PET-OMat-S (machine-learned potential) predicts that D022 NbAl<sub>3</sub> (-0.5% [100] uniaxial strain) has a mean atomic volume of 16.0 Å³/atom.
DFT-LDA gives IrSiGe (space group Pmn21) a mean atomic volume of 16.0 Å³/atom.
SOGGA11 predicts that NaNbS<sub>3</sub> (space group R-3) has a hole effective mass m<sub>h</sub>* harmonically averaged over directions of 0.943 mₑ, a Voigt–Reuss–Hill shear modulus of 15.82 GPa, a Young's modulus (Voigt–Reuss–Hill average) of 41.55 GPa, a C11 of 72.79 GPa and a C12 of 33.43 GPa.
GGA-PBEsol gives Ti2NbAlC2 (space group P63mc) an incompressibility of 181 GPa.
r²SCAN predicts that Si<sub>2</sub>CGe (space group P3m1) ((0001) in-plane biaxial strain of +2.4%) has a c-axis resistivity–mean free path product of 93.31 10⁻¹⁶ Ω m², a strain energy E<sub>s</sub> of 12.30 meV/atom, an average in-plane normal stress (+ tensile, − compressive) of 5.417 GPa and a mean Fermi velocity ⟨v<sub>F</sub>⟩ of 3.718 10⁵ m/s.
MACE-MPA-0 (machine-learned potential) predicts that CdAc<sub>2</sub>O<sub>4</sub> (space group I4/mmm) has a lowest optical phonon frequency at Γ (imaginary shown as negative) of -135.6 cm^-1.
GGA-PBEsol gives ZrSSe (space group Pnma) a theoretical lowest direct bandgap of 0.641 eV.
GGA-PBEsol predicts that PtPd2Ga (space group P4/mmm) (remark: without LO-TO splitting) has a highest phonon wavenumber at q = 0 (without LO–TO splitting) of 226 cm^-1.
MACE-MPA-0 (machine-learned potential) gives NaGaTe2 (space group I-42d) a highest zone-center phonon frequency of the computed cell of 187.6 cm^-1.
GGA-PBEsol gives Cd<sub>3</sub>MgS<sub>2</sub>Se<sub>2</sub> (space group P3m1) a hole effective mass m<sub>h</sub>* harmonically averaged over directions of 0.349 mₑ, a Voigt–Reuss–Hill shear modulus of 15.75 GPa, a Young's modulus (Voigt–Reuss–Hill average) of 43.12 GPa, a C11 of 77.54 GPa and a C12 of 46.67 GPa.
DD-RSH-CAM predicts that high-temperature BaSiO<sub>3</sub> has a theoretical band gap of 8.72 eV.
PET-OMat-S (machine-learned potential) predicts that Al<sub>3</sub>P<sub>2</sub>As (space group I-4m2) has a lowest optical phonon frequency at Γ (imaginary shown as negative) of 103.2 cm^-1, a κ<sub>l</sub>,avg (300 K) of 44.69 W/m·K, an in-plane (⊥ c) lattice thermal conductivity at room temperature of 50.77 W/m·K and an isotopically pure lattice thermal conductivity κ<sub>pure</sub> at room temperature, averaged over x, y and z of 44.69 W/m·K.